| Formula | System | Theory | Remark | E_ads (negative for stable adsorption) [eV] |
|---|---|---|---|---|
| C2H6 adsorbate on the (101) surface of α-cristobalite SiO2 with a single silanol coverage of 4.9 per nm² | molecularly adsorbed at 0.61 per nm² | HSE06-D3//r2SCAN+rVV10 | the same calculation in r2SCAN+rVV10 missed its lab check | -0.26 |
| hexafluorobutadiene adsorbed on amorphous HfO2 with 6.7 OH per nm² | coverage 0.84 per nm², intact | ωB97M-V//r2SCAN+rVV10 | not checked against measurements; one small patch, and a learned potential made the glass | -0.83 |